DFT results

With SevenNet-0 (machine-learned potential), we obtain for GaAlO3 (R32) (ordered, space group R32, 12% unlike pairs) an energy relative to the R32 ordering with 75% unlike pairs of 1.113 meV/atom.